3C-SiC (F-43m), Cu on C's site, charge +2, 1 unpaired electron
functional: PBEsol
remark: rough, as its electronic state depends on the k-points; sensitive to a small gap between the defect's levels
on-site force constant of Cu (softest direction): 9.1 eV/Å²
on-site force constant of Cu (intermediate direction): 10.6 eV/Å²
on-site force constant of Cu (stiffest direction): 15.9 eV/Å²